DFT-r2SCAN run on ordered GaP₀.₁₂₅As₀.₈₇₅ (Cm), Si dopant on a Ga site (site 2 of 8), substitution level 1/16 (remark: doubtful) finished: substitutional energy = 1.62 eV
DFT (LDA) run on CuAl2-type AgIn₂, Zr dopant on an In site, substitution level 1/16 (remark: doubtful: it includes the strain energy of another functional's geometry) finished: substitutional energy = 0.03 eV
r²SCAN+D3(BJ)-ATM run on ordered CuBS₁.₅Se₀.₅ (C2), Pt dopant on a Cu site, substitution level 1/8 finished: substitutional energy = 1.61 eV
PET-OMAD-S (machine-learned potential) run on cadmoselite (CdSe), Lu dopant on a Cd site, substitution level 1/18 finished: substitutional energy = -1.63 eV
DFT-PBEsol run on Co₂AuS₄ (I4₁/amd), Mn dopant on an Au site, substitution level 1/4 (remark: doubtful: it relaxed to a cell whose proportions differ from the given one's by over 8%) finished: substitutional energy = -0.97 eV
DFT-PBEsol run on Ti₅Sn₃ (P6₃/mcm), Sc dopant on a Ti site (15-fold site), substitution level 1/20 finished: substitutional energy = -0.63 eV
MACE-MPA-0 (machine-learned potential) run on KIrS₂ (R3m), As dopant on a S site (site 1 of 2), substitution level 1/14 finished: substitutional energy = 0.90 eV
DFT-r2SCAN run on orthorhombic MgGeN₂, vanadium dopant on a Ge site, substitution level 1/8 finished: substitutional energy = -1.18 eV
DFT-HSE06 run on SrIr₅Zn₇ (C2), In dopant on a Zn site (next to 5 Ir, 1 Sr and 4 Zn), substitution level 1/14 (remark: doubtful: it includes the strain energy of another functional's geometry) finished: substitutional energy = 0.16 eV
r²SCAN+D3(BJ) run on Sn3PtS7Te (R3m), Al substituting for Sn, 1 in 6 finished: substitutional energy = -1.00 eV
DFT-PBEsol run on Ba4Zn3Ge (Pmm2), Sn substituting for Ge, 1 in 4 finished: substitutional energy = -0.15 eV
MACE-MPA-0 (machine-learned potential) run on MgWRh6 (P4/mmm), Al substituting for Mg, 1 in 4 finished: substitutional energy = -1.04 eV
MACE-MPA-0 (machine-learned potential) run on VPt3S8 (P-3m1), Ta substituting for Pt (site 1 of 2), 1 in 9 (remark: doubtful: it includes the strain energy of another functional's geometry) finished: substitutional energy = -1.64 eV
DFT-HSE06 run on α-As₂Te₃ (C2/m), Sc dopant on a Te site (site 1 of 3), substitution level 1/18 (remark: doubtful: it includes the strain energy of another functional's geometry) finished: substitutional energy = -0.58 eV
MACE-MPA-0 (machine-learned potential) run on Mn₂IrCo₂NiGa₂ (P4̄m2), Cu dopant on a Co site (site 1 of 2), substitution level 1/8 finished: substitutional energy = 0.45 eV
r²SCAN+D3(BJ) run on 2H-NbS₂ (P6₃/mmc), Ge dopant on a Nb site, substitution level 1/8 finished: substitutional energy = 4.66 eV
DFT-r2SCAN run on PtBiSe (P213), Sb substituting for Bi, 1 in 8 finished: substitutional energy = -0.24 eV
DFT-r2SCAN run on Mo2SSe2Te, Cl substituting for S in a sheet, 1 in 6 (remark: doubtful) finished: substitutional energy = 1.20 eV
PET-OMat-S (machine-learned potential) run on In₂Ga₃AlAs₆ (P2), Sn dopant on a Ga site (site 1 of 2), substitution level 1/6 finished: substitutional energy = 0.74 eV
optB88-vdW run on MgInGaO₄ (Imma), Si dopant on an In site, substitution level 1/4 (remark: doubtful: it includes the strain energy of another functional's geometry) finished: substitutional energy = -1.59 eV
PBEsol+D3 run on ordered Mg₀.₅Cd₀.₅S₀.₇₅Se₀.₂₅ (P3m1), I dopant on a S site (site 2 of 3), substitution level 1/12 (remark: doubtful: it includes the strain energy of another functional's geometry) finished: substitutional energy = 2.02 eV
HSE06+D3(BJ) run on ZrPtS₂Se₂ (P3̄m1), As dopant on a Se site, substitution level 1/8 finished: substitutional energy = 1.05 eV
DFT-HSE06 run on BaPt₂ (Fd3̄m), Cu dopant on a Pt site, substitution level 1/16 finished: substitutional energy = 1.16 eV
PET-OMat-S (machine-learned potential) run on Hf₄ZrCu (P4/mmm), Ti dopant on a Zr site, substitution level 1/4 finished: substitutional energy = 0.21 eV
DFT-HSE06 run on SrAgVO4 (P21/m), Mg substituting for Ag, 1 in 4 (remark: doubtful: it includes the strain energy of another functional's geometry) finished: substitutional energy = -2.52 eV
DFT-HSE06 run on post-perovskite MgSiO₃, Sc dopant on a Mg site, substitution level 1/6 finished: substitutional energy = 0.41 eV
DFT-r2SCAN run on Nb₃Mn₇FeIn (P3m1), Sc dopant on a Nb site (next to 3 In, 12 Mn and 1 Nb), substitution level 1/9 finished: substitutional energy = 0.00 eV
DFT-r2SCAN run on Cd₃Hg₂ZnTe₆ (P1), Bi dopant on a Te site (site 6 of 6), substitution level 1/18 finished: substitutional energy = 1.99 eV
DFT-PBEsol run on FeCo2Ga (Fm-3m), Hg substituting for Ga, 1 in 8 finished: substitutional energy = 2.26 eV
PET-OMat-S (machine-learned potential) run on Pa₃P₄ (I4̄3d), Se dopant on a P site, substitution level 1/16 finished: substitutional energy = 0.06 eV
MACE-MPA-0 (machine-learned potential) run on Zr3Ru4Ga (R-3m), Si substituting for Ga, 1 in 4 finished: substitutional energy = -0.19 eV
r²SCAN+rVV10 run on Co₂AlSi₂ (P3̄m1), Cu dopant on an Al site, substitution level 1/6 finished: substitutional energy = 1.35 eV